{"compound": "B4Al4N5P3", "space_group": "Pm, no. 6", "method": "RPBE", "remark": "doubtful: it includes the strain energy of another functional's geometry", "enthalpy of formation [eV atom⁻¹]": -0.49}
{"compound": "WMo2", "space_group": "P-3m1, no. 164", "system": "+3.6% (0001) biaxial strain", "method": "DFT-PBEsol", "average volume per atom [Å^3/atom]": 16.1}
{"compound": "K2S3", "space_group": "Cmc21", "system": "+3% biaxial strain in the (001) plane", "method": "DFT-PBEsol", "lowest zone-centre optic mode frequency (negative when imaginary) [1/cm]": 60.47, "relative permittivity εr (electronic contribution, averaged over directions)": 4.254, "directionally averaged long-wavelength refractive index": 2.062}
{"compound": "Ag5LiF6", "space_group": "P-3m1", "system": "-2% biaxial strain in the (0001) plane", "method": "DFT-PBE", "DOS within ~0.4 eV of EF [states/eV per atom]": 0.071, "elastic strain energy [meV atom⁻¹]": 2.538, "average in-plane normal stress (+ tensile, − compressive) [GPa]": -1.197}